Computed values

formula & symmetry & system & functional & remark & ionization energy [eV] & expt. \\
\hline
In$_{4}$Te$_{3}$S & - & isolated sheet & HSE06 & doubtful & 5.93 & - \\
Sc2Sb2SeS2Te3 & - & sheet & PBE & doubtful & 5.43 & - \\
GaAl$_{2}$As$_{3}$ & P3m1 & (11$\bar{2}$0) facet, 8.0 Å film & PBE & - & 5.22 & - \\
InSb & Pa$\bar{3}$ & (001) facet, 4.0 Å film & PBE & - & 5.08 & InSb (F-43m): ionisation energy 4.77 eV \\
WSSe & P$\bar{3}$m1 & isolated sheet, 4 layers & PW91 & - & 5.08 & - \\
AgNO2 & Imm2 & sheet, 3 layers & HSE06@PBE & - & 7.40 & - \\
4H-Ge & - & (10$\bar{1}$0) facet, 10.4 Å film, hydrogen-capped & r²SCAN+D3(BJ) & - & 4.47 & - \\
CuPt-ordered InAlP$_{2}$ & - & (11$\bar{2}$0) facet, 6.1 Å film & PBE & - & 5.45 & - \\
MgSnSSe & R3m & (11$\bar{2}$0) facet, 7.8 Å film & PBE & - & 4.79 & - \\
Ga$_{3}$Al$_{2}$P$_{4}$As & Cm & (010) facet, 3.9 Å film & r2SCAN & - & 5.93 & - \\
ZrO2 & C2/m & (100) surface, 6.3 Å film & LDA & - & 7.71 & - \\
zinc-blende HfC & F-43m & (110) surface, 7.1 Å film & HSE06@PBE & - & 3.73 & - \\
Mg$_{4}$TeSe$_{3}$ & R3m & (11$\bar{2}$0) facet, 4.3 Å film & PBE & - & 6.14 & - \\
BaAgAs & P6$_{3}$/mmc & (11$\bar{2}$0) facet, 11.4 Å film & HSE06+D3(BJ) & - & 3.76 & - \\
ZrSnS$_{4}$ & C2/m & isolated sheet, 2 layers & HSEsol & - & 7.20 & - \\
AlBN2 & P3m1 & (11-20) surface, 8.6 Å film & PBE & - & 5.13 & - \\
HgZnSSe & P3m1 & (11$\bar{2}$0) facet, 8.1 Å film & optB88-vdW & - & 6.04 & - \\
β-Ge3N4 & P63/m & (0001) surface, 6.2 Å film & PBE & - & 6.21 & - \\
Pb$_{5}$S$_{4}$Se & C2/m & (010) facet, 4.3 Å film & PBE0@PBE & - & 5.72 & - \\
B1 NaBr & - & (110) facet, 10.5 Å film & HSE06 & - & 6.76 & - \\
MgGeN$_{2}$ & P3m1 & (11$\bar{2}$0) facet, 8.0 Å film & SCAN & - & 5.13 & - \\
SrMgSe$_{2}$ & P4/mmm & (110) facet, 5.9 Å film & HSE06@PBE & - & 5.34 & - \\
InGa$_{2}$Bi$_{3}$ & I$\bar{4}$m2 & (100) facet, 4.6 Å film & PBE & - & 4.33 & - \\
ZrTiO$_{4}$ & Pmn2$_{1}$ & (100) facet, 7.8 Å film & HSE06 & - & 8.40 & - \\